Crystal	Symmetry	System	Method	Remark	Result
Pt<sub>3</sub>Pd<sub>4</sub>Au intermetallic	C2/m	Vac<sub>Pt</sub><sup>×</sup> center (next to 8 Pd and 4 Pt), 32 atoms/cell	r²SCAN+SOC	-	density of electronic states g(E) within roughly 0.4 eV on either side of the Fermi level 1.309 states/eV per atom
HfNbSn2S8	P3m1	Te substituting for S (site 7 of 8), 1 in 24	r²SCAN-L	doubtful: the cells may differ in a second way, such as a distortion that only some of them made, so their differences needn't come from the stated change	density of electronic states g(E) within roughly 0.4 eV on either side of the Fermi level 0.213 states/eV per atom
Co<sub>4</sub>Ge<sub>2</sub>LaSc<sub>3</sub>Si<sub>2</sub>	I4mm	-	PBEsol	-	density of electronic states g(E) within roughly 0.4 eV on either side of the Fermi level 0.871 states/eV per atom; G<sub>Hill</sub> 35.63 GPa; VRH-averaged elastic modulus E 94.57 GPa; highest zone-center phonon frequency of the computed cell 381.2 1/cm; energy relative to the composition-weighted average of La<sub>2</sub>Co<sub>2</sub>GeSi and Sc<sub>2</sub>Co<sub>2</sub>GeSi in their P4mm forms 53.74 meV atom⁻¹; Poisson's ratio (Voigt–Reuss–Hill average) 0.327
Nb<sub>6</sub>MoCr intermetallic	I4/mmm	Cu<sub>Cr</sub> center, 1/4 substitution	HSE03	-	density of electronic states g(E) within roughly 0.4 eV on either side of the Fermi level 0.879 states/eV per atom